Computed values

* rhombohedral CaBi2SnO6 (R3, rhombohedral), +1% axial strain in the [11-20] direction: GGA-PBEsol (remark: without LO-TO splitting) highest phonon wavenumber at q = 0 (without LO–TO splitting) 592 cm-1
* tetragonal lanthanum oxybromide (P4/nmm, tetragonal): G0W0+BSE refractive index at λ = 589 nm from the Bethe–Salpeter equation 2.050; vs experimental value: LaOBr (tetragonal, P4/nmm): refractive index 2 (Tb- or Tm-doped phosphor)
* hexagonal CsZnAs (P6_3/mmc, hexagonal): HSE formation energy from the elements -0.51 eV atom⁻¹
* monoclinic BF2 (P2_1/c, monoclinic), at a pressure of 2 GPa: rVV10 (remark: without LO-TO splitting) highest phonon wavenumber at q = 0 (without LO–TO splitting) 1374 cm-1
* orthorhombic Mo2PtB2 (Immm, orthorhombic), in the Mo2CoB2 lattice: optPBE-vdW density of states N(E) averaged over approximately EF ± 0.2 eV 0.379 states/eV per atom
* chalcopyrite zinc tin phosphide (I-42d, tetragonal), ε_biax = +2% in the (001) plane: GGA-PBEsol unit-cell edge length a 5.736 Å, cell parameter along the c axis 11.06 Å, ρ_calc 4.493 g/cm³, average nearest-neighbor distance 2.419 Å, minimum distance from Sn to its nearest neighbors 2.531 Å, longest Sn–X distance (X = first-shell neighbor) 2.531 Å; vs experimental value: unstrained ZnSnP2 (chalcopyrite, I-42d): a = 5.651, c = 11.302 Å (ordered, X-ray diffraction), density 4.53 g/cm³ (from lattice constants)
* trigonal InGaAlN3 (P3m1, trigonal), +1% axial strain in the [0001] direction: HSE computed minimum vertical band gap 1.863 eV
* orthorhombic Co2RhNi3Mg6 (Immm, orthorhombic), ε_biax = -1% in the (001) plane: PET-MAD-S 1.6 (machine-learned potential) strain energy 1.930 meV atom⁻¹, mean in-plane stress (negative in compression) -2.325 GPa
* tetragonal HgZn8 (I4/mmm, tetragonal): r2SCAN+SOC density of states N(E) averaged over approximately EF ± 0.2 eV 0.304 states/eV per atom
* monoclinic ordered Ta0.25Nb0.75As (C2, monoclinic): PET-OMAD-S (machine-learned potential) aggregate shear-wave velocity VS 2.933 km s⁻¹, θD^el 377.5 K
* tetragonal ordered Cd0.8Mg0.2Te (I-4m2, tetragonal): TASK electron effective mass m* 0.16 m_e
* tetragonal InB4PSb4 (I-4, tetragonal): BEEF-vdW electron effective mass m* 0.38 m_e